HSE06 on r2SCAN geometries run on InGaZnO4 with an amorphous structure, O atom (neighbours Zn at 1.94 Å (which has 5 O), Zn at 2.00 Å (4 O), In at 2.06 Å (5 O), Zn at 2.20 Å (6 O); 3.27 Å from the defect) at an O vacancy holding one H (charge -1; as H on metal; the missing O was bonded to 3 In and 1 Ga; nearest metals In at 2.1 Å, In at 2.3 Å, Ga at 2.4 Å, In at 2.6 Å and Ga at 3.7 Å) (remark: such values missed their lab check; a learned potential made the glass; metals trap two of the electrons, and in HSE06 such forms are almost never as stable as charge +1) finished: ¹⁷O quadrupole coupling C_Q (eQV_zz/h) = -3.71 MHz, EFG tensor asymmetry = 0.62